According to r2SCAN, the (0001) CoZn$_3$ surface (#194) has a work function φ of 4.52 eV.
According to r2SCAN, GaO$_4$V (#13) has a clamped-ion dielectric permittivity ε(∞) of 3.33, a lowest zone-centre optical mode frequency of 48 cm-1 and a maximum phonon frequency ω$_{max}$ at Γ (with NAC) of 1014 cm-1.
According to r2SCAN+U, Ag$_2$FeO$_{12}$P$_3$Zn$_2$ (#9) (temperature: 300) has a r2SCAN+U BTE 4ph share of heat-carrying phonon scattering at room temperature of 15.4 % and a r2SCAN+U BTE phonon MFP at 50% thermal conductivity accumulation at room temperature of 4.0 nm.
According to strained cells' stresses (r2SCAN+rVV10), AsCdP (#24) (temperature: 600, bands: hse06, carriers: electrons, doping: 19) has an AMSET input longitudinal modulus of 85 GPa.
At the r2SCAN level, Tm2GaAs2 (P4/nmm) shows an average volume per atom of 22.2 Å3/atom.
According to Meep, on r2SCAN+rVV10 with the gap of HSE06, Ge$_3$MgN$_4$ (#19) has an ER of the wire-grid polarizer (WGP) at 193 nm of 36.9 dB and a WGP transmission T (λ = 193 nm) of 23 %.
At the r2SCAN+U level, Nb$_3$O$_8$V$_3$ (#31) shows a formation energy of -2.47 eV atom⁻¹.
At the r2SCAN level, Ag$_2$GeMgTe$_4$ (#31) shows a formation energy of -0.33 eV atom⁻¹.